Calculated properties

compound & space group & case & method & energy of substitution [eV] \\
\hline
YCu3Al2 & Cmcm, orthorhombic & La_Y, site fraction 1/4 & HSE06 & -0.19 \\
SiGe & R3, rhombohedral & As_Ge (next to 2 Ge and 2 Si), site fraction 1/16 & MACE-MPA-0 (machine-learned potential) & -0.27 \\
Au7In6Sn2 & R3, rhombohedral & Sb_Sn (10-fold site), site fraction 1/4 & PET-OMAD-S (machine-learned potential) & 0.00 \\
HfFeCo4 & F-43m, cubic & Au_Co, site fraction 1/16 & PBEsol & 0.78 \\